DFT results

lanthanum nickel nitride (La2NiN2) (I4/mmm, no. 139) / TM / formation energy: -1.15 eV/atom
VSn2S3Se3 (R3), -1.2% biaxial strain in the (0001) plane / r2SCAN+D3(BJ) / density of states within about 0.2 eV of the Fermi level: 0.281 states/eV per atom / energy relative to the unstrained cell: 3.155 meV/atom / mean in-plane stress, positive in tension: -1.859 GPa
Ba-Y-Li-Ag compound Ba2Y2LiAg3 (I4mm, no. 107), uniaxially strained by -1.5% along [001], zero transverse strain / HISS / computed band gap: 0.00 eV
Rh-Cd-Au-Zn compound Rh2Cd3AuZn6 (I4mm, no. 107) / r2SCAN+SOC / density of states within about 0.4 eV of the Fermi level: 0.294 states/eV per atom
L21 SnNi2Hf / GGA-PBEsol / resistivity at 300 K: 38.5 μΩ cm
RbCsGe2F6 (Pm, no. 6), at the lattice parameters of CsKGe2F6 / r²SCAN / lowest optical phonon at the zone centre (negative if imaginary): 38.98 cm⁻¹
InAlPAs (R3m), +1% biaxial strain in the (0001) plane / GGA-PBEsol / energy relative to the unstrained cell: 2.144 meV/atom / mean in-plane stress, positive in tension: 1.435 GPa
B5N2As3 (R3m), at 3 GPa / r²SCAN / lattice constant a: 3.103 Å / lattice constant c: 37.48 Å / density: 4.890 g/cm³ / mean distance to the nearest neighbour: 1.773 Å / mean distance from the B site to its first shell of neighbours: 1.882 Å